r2SCAN+rVV10 predicts that Ti2AlN (0001) (P63/mmc) covered by Hf3AlN (001) (Cmcm) has a work of separation of 3.89 J/m², a shortest distance across of 2.67 Å and a contact potential of -0.836 eV.
r2SCAN+rVV10 gives Ba3In2O6 (001) (I4/mmm) covered by Ge (100) (Fd-3m) a work of separation of 1.68 J/m², a shortest distance across of 1.91 Å and an interface dipole of 1.70 eV.
r2SCAN+rVV10 gives GaAs (110) (F-43m) covered by Bi4Si3O12 (110) (I-43d) a work of separation of 0.635 J/m², a shortest distance across of 1.83 Å and an interface dipole of 0.0295 eV.
r2SCAN+rVV10 gives SrTa2O6 (100) (Pnma) covered by Ag (111) (Fm-3m) (remark: this method failed a lab check: work of separation) a work of separation of 0.576 J/m².
r2SCAN+rVV10 gives TaN (100) (Fm-3m) covered by NdS (100) (Fm-3m) a work of separation of 1.16 J/m², a shortest distance across of 2.58 Å and a contact potential of -0.853 eV.
r2SCAN+rVV10 predicts that AlN (10-10) (P63mc) covered by Cu2ZnSiS4 (110) (Pmn21) has a work of separation of 0.932 J/m², a shortest distance across of 1.88 Å and an interface dipole of 0.0349 eV.
r2SCAN+rVV10 predicts that Au2O3 (010) (Fdd2) covered by GaSb (110) (F-43m) has a work of separation of 2.68 J/m², a shortest distance across of 1.88 Å and an interface dipole of -1.83 eV.
r2SCAN+rVV10 predicts that MoTe2 (0001) (P63/mmc) covered by CaZn2As2 (0001) (P-3m1) has a work of separation of 0.381 J/m², a shortest distance across of 3.26 Å and an interface dipole of 0.284 eV.
r2SCAN+rVV10 gives Pnma BaBr2(100) on Pca21 ZrO2(100) a work of separation of 0.633 J/m², a shortest distance across of 2.73 Å and an interface dipole of 0.410 eV.
r2SCAN+rVV10 predicts that Pt(111) on ZnO(11−20) (wurtzite structure) (remark: this method failed a lab check: a work of adhesion's change between two substrates) has a work of separation of 1.52 J/m², a work of adhesion (at most twice the metal's surface energy) of 1.52 J/m² and a contact angle of 106 degrees.
r2SCAN+rVV10 gives BL NaTi2O4(OH) a work of separation of 0.484 J/m², a shear stiffness of 22.1 GPa/nm and a gap between the layers' outermost nuclei of 1.46 Å.
r2SCAN+rVV10 gives P-3m1 SrMg2N2(0001) on F-43m BP(110) a work of separation of 0.745 J/m², a shortest distance across of 2.59 Å and an interface dipole of -1.31 eV.
r2SCAN+rVV10 predicts that Bi2Ir2O7 (111) (Fd-3m) covered by Al (111) (Fm-3m) has a work of separation of 3.01 J/m², a shortest distance across of 1.78 Å and a contact potential of -1.74 eV.
r2SCAN+rVV10 predicts that WC (10-10) (P-6m2) covered by V2GaC (0001) (P63/mmc), fit 3 has a work of separation of 6.57 J/m², a shortest distance across of 1.90 Å and a contact potential of -0.569 eV.
r2SCAN+rVV10 predicts that GdTaO4 (001) (P2/c) covered by Si (110) (Fd-3m) has a work of separation of 1.20 J/m², a shortest distance across of 1.71 Å and an interface dipole of 0.907 eV.
r2SCAN+rVV10 predicts that MoSe2 (0001) (P63/mmc) covered by SnS2 (0001) (P-3m1) has a work of separation of 0.261 J/m², a shortest distance across of 3.51 Å and an interface dipole of 0.289 eV.